First-principles data

r2SCAN+rVV10 run on tetragonal Ba2CuTeO6 [I4/mmm, tetragonal] finished: near-Fermi-level density of states (DOS, window half-width ≈ 0.2 eV) = 0.062 states/eV per atom, DOS spin polarization near EF = -99.99 %, maximum local spin moment = 0.681 μB